VCoSi (Pnma), (100) surface, 11.9 Å film / PET-OMAD-S (machine-learned potential) / surface energy per unit area: 3.46 J/m²
YSc2N3 (Cmcm), carbon-for-nitrogen substitution (CN) (next to 4 Sc and 2 Y), doped with 8.33% carbon / DFT-r2SCAN (remark: doubtful) / net spin magnetisation per cell: 0.482 μ_B / highest spin magnetic moment among all atomic sites: 0.169 μ_B
WMoS2Se2 (Pm) / r2SCAN+rVV10 (remark: doubtful: it includes the strain energy of another functional's geometry) / ΔEf: -0.85 eV atom⁻¹
delafossite AgInO2, neutral silver vacancy (VAg), 28-site supercell, all Δμ = 0 relative to the elemental phases / PET-OMat-S (machine-learned potential) / defect formation enthalpy ΔHf: 1.24 eV
ZrNiGe2(100) (Pmn21), 3.9 Å thick / DFT (LDA) / WF: 4.73 eV
SnGe2SeTe2 (P3m1), (11-20) surface, 6.3 Å film / DFT-PBEsol / conduction band minimum below the vacuum level: 4.31 eV
YScGaN3 (P3m1), neutral yttrium-on-gallium antisite defect (YGa), supercell of 24 atoms / DFT-PBEsol / average outward movement of the atoms coordinating the defect site: 0.086 Å / maximum atomic displacement in the host lattice: 0.100 Å
Ti2Ni2GeSi(010) (P21/m), 5.5 Å thick / DFT-PBEsol / calculated energy gap: 0.00 eV